Computed values

Task: estimate the DFT-r2SCAN result for O on N's site with added H near the interface of Al2O3 on GaN(0001) (0.9 Å into the GaN from interface 1, the Ga face, (0001), of GaN against Al2O3) (remark: one site in one model; not checked against measurements).
Answer: energy change upon passivation, with atoms supplied by or released as H2 molecules and the Fermi energy at the center of the GaN bandgap (negative when exothermic) 0.17 eV

Task: estimate the DFT-r2SCAN result for an O vacancy with added 2 H near the interface of SiO2 on Si(001) (model 2) (0.8 Å into the Si from interface 1) (remark: one site in one model; not checked against measurements).
Answer: passivation energy relative to H2 molecules (negative if exothermic) with the Fermi level at Si midgap 0.03 eV

Q: What does DFT-HSE06 give for Si-site P complexed with H in the vicinity of the interface between SiO2 and basal-plane 4H-SiC (0.8 Å into the 4H-SiC from interface 1, the Si face, (0001), of 4H-SiC against SiO2) (remark: one site in one model; not checked against measurements)?
A: The ΔEr for passivation at EF = (Ec + Ev)/2 of 4H-SiC (atoms exchanged with H2 molecules, negative = exothermic) is -0.08 eV.

Task: estimate the DFT-HSE06 result for an ordinary Ge-Ge bond with 2 additional hydrogen atoms close to the interface between GeO2 and germanium(001), model 2 (0.0 Å into the Ge from interface 1) (remark: one site in one model; the defect moves or rebonds away from this site; not checked against measurements).
Answer: passivation energy relative to H2 molecules (negative if exothermic) with the Fermi level at Ge midgap -0.22 eV